First-principles data

the reaction CH3CH(CH3)OH* → CH3C(CH3)OH* + H* on Mo(110) precovered with 4.5 N(CH3)2 per nm² (1.12 nm² cell) was studied in optB88-vdW//rev-vdW-DF2 (remark: the same calculation in rev-vdW-DF2 missed its lab check on clean surfaces' barriers; the layer rearranges into a higher form than its reference, and a lower one may exist; it binds differently on the clean surface), where its transition-state energy relative to that on the clean surface, both referenced to the gas phase equals 1.50 eV.
Within r2SCAN+rVV10//rev-vdW-DF2, the reaction NH3* → NH2* + H* on Rh(211) precovered with 1.7 (MeCp) per nm² (1.78 nm² cell) (remark: the same calculation in rev-vdW-DF2 missed its lab check on clean surfaces' barriers; the layer has a lower arrangement that the search missed; the slab's lower magnetic state isn't used; the clean surface's cell may differ in width) is found to have a transition-state energy relative to that on the clean surface, both referenced to the gas phase of 0.30 eV.
Within RPBE//rev-vdW-DF2, the H2O2* → OOH* + H* step on iridium(111) carrying 2.5 preadsorbed N,N'-dimethylacetamidinate (Me-amd) ligands per nm² (1.61 nm² cell, Me-amd: N,N'-dimethylacetamidinate) (remark: it binds differently on the clean surface; the clean surface's cell may differ in width) is found to have a transition-state energy relative to that on the clean surface, both referenced to the gas phase of -0.28 eV.
Within r2SCAN+rVV10//rev-vdW-DF2, the reaction CH3CH2I* → CH3CHI* + H* on Ru(0001) precovered with 1.3 dmbd per nm² (1.59 nm² cell, dmbd: 2,3-dimethylbutadiene) (remark: the same calculation in rev-vdW-DF2 missed its lab check on clean surfaces' barriers; only an estimate, as no saddle converged; the clean surface's cell may differ in width; the clean surface's value is doubtful; further bonds break past the saddle; the top lies below the separated reactants or products) is found to have a transition-state energy relative to that on the clean surface, both referenced to the gas phase of 0.68 eV.